| crystal | space group | theory | result |
|---|---|---|---|
| Y2CoRu3Si4 | P-4m2 | DFT (r2SCAN) | average partial charge on yttrium by Bader partitioning 1.79 e; average partial charge on cobalt by Bader partitioning -0.48 e; average partial charge on ruthenium by Bader partitioning -1.24 e; average partial charge on silicon by Bader partitioning 0.15 e |
| Ho5Si3C | P63/mcm | DFT (r2SCAN) | average partial charge on holmium by Bader partitioning 1.54 e; average partial charge on silicon by Bader partitioning -1.90 e; average partial charge on carbon by Bader partitioning -2.02 e |